Task: estimate the LAK on r2SCAN geometries result for In2O3 (Ia-3) with Br on 4.17% of the O sites (1.9×10²¹ cm⁻³) (periodic array of neutral dopants, at the undoped r2SCAN lattice, no spin-orbit coupling) (remark: the same calculation in HSE06 missed its lab check).
Answer: calculated band gap change of the undoped host at the same electron concentration in a jellium background -0.014 eV, optical bandgap increase of the undoped host with as many excess electrons in a homogeneous neutralizing background 1.671 eV, Drude effective mass of the pure host with as many conduction electrons on a homogeneous positive background 0.462 m₀ and unscreened plasma frequency of the undoped host with the same number of electrons in a jellium background 2.39 eV

Task: estimate the LAK on r2SCAN geometries result for ZnSe:Br (F-43m, [Br] = 1.4×10²¹ cm⁻³, 6.25% of the Se sublattice) (periodically repeated neutral dopants, lattice constants fixed at the undoped r2SCAN values, no SOC) (remark: the same calculation in HSE06 missed its lab check).
Answer: calculated band gap change of the undoped host at the same electron concentration in a jellium background -0.012 eV